First-principles data

Crystal; System; Method; Remark; Electronic energy change of the reaction, ΔE [eV]; Free energy change of the reaction at 200 °C, 1 bar of each gas [eV]; Free energy change of the reaction at 300 °C, 1 bar of each gas [eV]; Free energy change of the reaction at 400 °C, 1 bar of each gas [eV]
overall reaction Mo(CH2CHCH2)4 (g) + 2H2 (g) → Mo (s) + 6C2H4 (g); -; rev-vdW-DF2; this method missed its lab check, putting depositions too far uphill; 0.70; -2.23; -2.84; -3.43
reaction IrH(PF3)4(g) + SiH4(g) → IrSi(s) + 4 PF3(g) + 5/2 H2(g); -; r²SCAN+rVV10//rev-vdW-DF2; this method missed its lab check, putting depositions too far uphill; 1.42; -2.00; -2.64; -3.27
net ALD reaction MoCl4(g) + 4 SiH3CH3(g) → MoSi2(s) + 4 CH3(g) + 6 H2(g) + 2 SiCl2(g); -; r²SCAN+rVV10//rev-vdW-DF2; this method missed its lab check, putting depositions too far uphill; 7.51; 2.66; 1.80; 0.93
reaction 3/2 [RhCl(CO)2]2(g) + 11/4 Si2H6(g) → Rh3Si4(s) + 3/2 SiCl2(g) + 6 CO(g) + 33/4 H2(g); -; r²SCAN+rVV10//rev-vdW-DF2; this method missed its lab check, putting depositions too far uphill; -0.85; -8.19; -9.57; -10.94
reaction Ru(acac)2(CO)2(g) + 6 HCOOH(g) → Ru(s) + 18 CO(g) + 13 H2(g); acac: acetylacetonate; RPBE//rev-vdW-DF2; this method missed its lab check, putting depositions too far uphill; 19.65; -0.09; -3.44; -6.81
reaction 15 CuAl2(s) + Al(CH3CH(CH2)CH3)3(g) → 4 Al4C3(s) + 15 CuAl(s) + 27/2 H2(g); -; rev-vdW-DF2; this method missed its lab check, putting depositions too far uphill; -0.11; -8.96; -10.18; -11.41
reaction 15 AlH3(N(CH3)3)(g) + 2 IrF6(g) → Ir2Al9(s) + 6 AlHF2(g) + 15 N(CH3)3(g) + 39/2 H2(g); -; r²SCAN+rVV10//rev-vdW-DF2; this method missed its lab check, putting depositions too far uphill; -30.20; -45.57; -48.53; -51.51
the reaction 12 Al(CH3)2Cl(g) + ScBr3(g) → Al3Sc(s) + 6 Al(CH3)Cl2(g) + 3 AlBr(g) + 18 CH3(g); -; r²SCAN+rVV10//rev-vdW-DF2; this method missed its lab check, putting depositions too far uphill; 35.14; 24.97; 23.20; 21.44
reaction IrCp(CO)2(g) + 29/2 H2O2(g) → Ir(s) + 7 CO2(g) + 17 H2O(g); -; rev-vdW-DF2; this method missed its lab check, putting depositions too far uphill; -46.34; -51.82; -52.91; -53.97
reaction Ru(tmm)(CO)3(g) + 3 [AlH(CH3)2]2(g) → RuAl6(s) + CH3C(CH2)CH3(g) + 3 CO(g) + 2 H2(g) + 12 CH3(g); tmm: trimethylenemethane; optB88-vdW//rev-vdW-DF2; this method missed its lab check, putting depositions too far uphill; 22.87; 12.47; 10.56; 8.67
reaction Ni(iPr-dad)2(g) + SiH3N(CH3)2(g) → NiSi(s) + CH3NCH2(g) + 10/3 CH3CCH(g) + 2 CH3CN(g) + 2 HCN(g) + 22/3 H2(g); iPr-dad: 1,4-diisopropyl-1,4-diazabutadiene; rev-vdW-DF2; this method missed its lab check, putting depositions too far uphill; 13.87; 1.97; -0.09; -2.16
reaction WCl6(g) + 7/2 SiH3N(CH3)2(g) → WSi2(s) + 3/2 SiCl4(g) + 7/2 HN(CH3)2(g) + 7/2 H2(g); -; RPBE//rev-vdW-DF2; this method missed its lab check, putting depositions too far uphill; -4.08; -6.09; -6.52; -6.95
reaction Co(iPr-dad)2(g) + 2 SiH4(g) → CoSi2(s) + 4 CH3CHCH2(g) + 4 HCN(g) + 6 H2(g); iPr-dad: 1,4-diisopropyl-1,4-diazabutadiene; rev-vdW-DF2; this method missed its lab check, putting depositions too far uphill; 6.35; -2.81; -4.47; -6.14
reaction Rh(C2H4)2(acac)(g) + 5/2 H2(g) → Rh(s) + 2 C2H4(g) + 2 CO(g) + 3 CH4(g); acac: acetylacetonate; rev-vdW-DF2; this method missed its lab check, putting depositions too far uphill; 0.12; -2.62; -3.20; -3.75
reaction TiI4(gas) + 4 SiH2Cl2(gas) ⟶ TiSi2(solid) + 2 SiI2(gas) + 8 HCl(gas); -; RPBE//rev-vdW-DF2; this method missed its lab check, putting depositions too far uphill; 8.44; 5.11; 4.46; 3.81
the reaction Co(acac)2(g) + 3 AlH(CH3)2(g) → CoAl(s) + 2 AlH2(CH3)(g) + 2 CH2CCHCCH(g) + 4 CO(g) + 17/2 H2(g); acac: acetylacetonate; r²SCAN+rVV10//rev-vdW-DF2; this method missed its lab check, putting depositions too far uphill; 17.14; 6.91; 5.21; 3.52